First-principles data

## hydroxylated α-Al2O3(0001), with 15.3 bridging OH per nm², reaction O-SiH2(NHtBu)* + H2O → O-SiH2(OH)* + tBuNH2 (co-reactant's ligand exchange; following O-H* + SiH2(NHtBu)2 → O-SiH2(NHtBu)* + tBuNH2; the grafted Si is bonded to one O of the surface), 1.37 nm² cell
r2SCAN+rVV10 results
change in outward dipole moment per cell from the pre-reaction to the post-reaction surface (any gaseous product removed): -0.42 e Å

## (0001)-oriented AlN whose top aluminum layer is 75% OH-capped and 25% H2O-capped, etch step *Al + *OH + HCl(g) + H2O(g) → *Al-Cl + H2O(g) + H2O(g) (HCl turning OH into H2O, with H2O as the proton's relay), supercell cross-section 1.00 nm²
r2SCAN+rVV10 results
remark: other bonds change too; the polar slab has an unscreened field; the product has a lower form; the surface is metastable, as it has a lower form
change in outward dipole moment per cell after the reaction step and removal of any gaseous product, relative to the surface before the step: 0.01 e Å

## (100) surface of Si0.5Ge0.5 in the 2×1 reconstruction with one Cl at each end of every dimer, etch step (*GeCl)(*Si)2SiCl + Cl2(g) → (*Si)2SiCl2 + *GeCl2 (Cl2 breaking the Si-Ge dimer bond), silicon atom with starting bonds of 2.05 Å to chlorine, 2.34 and 2.36 Å to silicon and 2.47 Å to germanium, losing the 2.47 Å bond, 1.22 nm² simulation cell
r2SCAN+rVV10 results
remark: a state is metallic, and so sensitive to the k-mesh; one random arrangement of the alloy
Δμ_⊥ per cell (initial surface → TS, outward positive): -0.15 e Å
Hirshfeld charge at the saddle point on the Ge atom taking part in the reaction: 0.11 e
Hirshfeld charge at the saddle point on the Si atom taking part in the reaction: 0.11 e

## β-Si3N4(0001) with respective NH2 and NH surface densities of 6.0 and 6.0 nm⁻², reaction N-H* + In(acac)3 → N-In(acac)2* + Hacac (first ligand exchange), slab area 1.50 nm² per cell
r2SCAN+rVV10 results
change in outward dipole moment per cell from the pre-reaction to the post-reaction surface (any gaseous product removed): 0.35 e Å

## Si(110), with one H on each top Si atom, etch step (*Si)(*SiH)2SiH + H2O(g) + H2O(g) → (*SiH)2SiH(OH) + *SiH + H2O(g) (H2O breaking the Si-Si back bond, with a second H2O as the proton's relay), 1.25 nm² cell
r2SCAN+rVV10 results
remark: the saddle covers only a later part of the step
Δμ_⊥ per cell (initial surface → TS, outward positive): 0.67 e Å

## amorphous SiO2 with 4.1 OH per nm², etch step (*O)SiF3 + HF(g) + iPrOH(g) → *OH + CH3(CH(CH3)(OH))(g) + SiF4(g) (HF breaking the last Si-O back bond, with iPrOH as the proton's relay; once the site has reacted with 2 HF), at the Si that starts bonded to F at 1.56, F at 1.57, F at 1.57 and O at 1.60 Å, whose 1.60 Å bond breaks, 1.45 nm² cell
r2SCAN+rVV10 results
remark: one patch of a glass that a learned potential made; one site of one small amorphous model; the surface is metastable, as it has a lower form
change in outward dipole moment per cell after the reaction step and removal of any gaseous product, relative to the surface before the step: 0.10 e Å